DFT results

Mg(H$_{2}$SO$_{4}$)$_{2}$(HSO$_{4}$)$_{2}$ (space group P2$_{1}$/c); HSE06; theoretical least direct gap: 8.30 eV; theoretical band gap with spin-orbit coupling: 8.30 eV
CdBeSe2 (space group P-4m2); r2SCAN; field gradient Vzz (Se): -6.78 ×10²¹ V/m²; field gradient's asymmetry (Se): 0.23
MnAl2WO8 (space group Cmmm); HSE06; theoretical band gap: 2.32 eV
Ba$_{2}$LaNbO$_{6}$ (space group P2$_{1}$/c); r²SCAN shifted to the HSE06 gap; onset of direct absorption at 1 per μm: 4.87 eV; theoretical onset above band gap: 0.29 eV; onset of direct absorption at 10 per μm: 5.41 eV; direct absorption at 589 nm: 0.00 per μm; efficiency of an ideal solar cell 0.5 μm thick by direct absorption: 0.0 %